Calculated properties

Calculations on Sn2SeS in P21/m with r2SCAN+rVV10 yield an occupied S 3p band center relative to the valence band maximum of -3.36 eV.

With r²SCAN, we obtain for tetragonal Ca2IrPt3Al4 in P-4m2 a DOS at the Fermi level of 0.35 per eV per atom.